Calculated properties

LAK on r2SCAN geometries predicts that an O atom (bonded to 2 Ga and 1 Zn; 1.77 Å from the defect) at interstitial H (charge -1; as a hydroxyl; nearest metals Ga at 2.4 Å, In at 2.6 Å, In at 2.8 Å, Ga at 2.8 Å and In at 2.8 Å) in low-density amorphous InGaZnO₄ (5.53 g/cm³) (remark: such values missed their lab check; a learned potential made the glass; the structure isn't a minimum in HSE06; metals trap two of the electrons, and in HSE06 such forms are almost never as stable as charge +1; includes a lasting rearrangement of the glass) has an oxygen-17 quadrupolar coupling C_Q of 4.47 MHz.